Calculated properties

We ran B3LYP-D4/C-PCM with 12 explicit outer waters on [Sc(C6H5O7)(OH)(H2O)3]- in aqueous media (capped trigonal prismatic, singlet, ligand bound by 1 alcohol OH and 2 carboxyl O, protonated at coordinated alcohol O; ligand, in any protonation state: citrate) and found that its mean bond length from Sc to the ligand's carboxyl O is 2.162 Å, its mean bond length from Sc to the ligand's alcohol OH is 2.273 Å, its mean bond length from Sc to hydroxide is 2.044 Å, its mean bond length from Sc to water is 2.228 Å, its number of hydrogen bonds donated to the outer waters is 5 and its number of hydrogen bonds accepted from the outer waters is 9.